Computed values

a-SiO2 (4.1 OH/nm²), reaction O-H* + Ru(tmm)(CO)3 → O-Ru(CO)3(tmm·H)* (Ru(tmm)(CO)3 = tricarbonyl(trimethylenemethane)ruthenium) at a full inhibitor layer of 2,2,6,6-tetramethyl-3,5-heptanedione (enol) (bound by Hthd + OH* → C11H19O2* + H2O; 1.4 per nm²), surface cell area 1.45 nm², p = 10 Pa
functional: transition-state theory on ωB97M-V//r2SCAN+rVV10
remark: not checked against measurements; an unconfirmed saddle; one patch of a glass that a learned potential made; the product can fall back, so it assumes a further step that takes 1 s; the reference layer relaxed to a lower form; the slab has a lower form; with estimated vibrations
log10 of the net rate per site in s⁻¹, ignoring competing reactions (150 °C): -19.7
log10 of the net rate per site in s⁻¹, ignoring competing reactions (250 °C): -18.7
log10 of the net rate per site in s⁻¹, ignoring competing reactions (350 °C): -18.0